Within r2SCAN, IrIn₂ (Fddd, #70) is found to have an electronic density of states at the Fermi level N(EF) of 0.49 per eV per atom.
Within r2SCAN, Sc₄SnC₂Te (P-6m2, #187) is found to have an electronic density of states at the Fermi level N(EF) of 0.42 per eV per atom.
Within r2SCAN, LaMg₇Ni₅ (Imm2, #44) is found to have an electronic density of states at the Fermi level N(EF) of 0.49 per eV per atom.
Within r2SCAN, TbVB₄ (Pbam, #55) is found to have an electronic density of states at the Fermi level N(EF) of 0.18 per eV per atom.
Within r2SCAN, ScNi₄Al₈ (I4/mmm, #139) is found to have an electronic density of states at the Fermi level N(EF) of 0.34 per eV per atom.
Ag₄ZnF₇ (C2/m, #12) was studied in r2SCAN, where its electronic density of states at the Fermi level N(EF) equals 0.39 per eV per atom.
Sr₂MnPt₇P₃ (I-4m2, #119) was studied in r2SCAN, where its electronic density of states at the Fermi level N(EF) equals 0.34 per eV per atom.
Ni₃GaB (P6₃/mmc, #194) was studied in r2SCAN, where its electronic density of states at the Fermi level N(EF) equals 0.49 per eV per atom.